| Formula | Space group | System | Theory | Remark | Nb-Al bond length (most elongated bond of this type) under a tensile strain of 15% [angstrom] | Nb-Al bond length (most elongated bond of this type) under a tensile strain of 17.5% [angstrom] | Nb-Al bond length (most elongated bond of this type) under a tensile strain of 20% [angstrom] | Nb-Al bond length (most elongated bond of this type) under a tensile strain of 22.5% [angstrom] | Nb-Al bond length (most elongated bond of this type) under a tensile strain of 25% [angstrom] | Nb-Al bond length (most elongated bond of this type) under a tensile strain of 27.5% [angstrom] |
|---|---|---|---|---|---|---|---|---|---|---|
| NbAl3 | I4/mmm | D022 structure, in tension along [111], other stresses relaxed | r2SCAN | past the first instability in r2SCAN | 3.221 | 3.279 | 3.336 | 3.394 | 3.451 | 3.510 |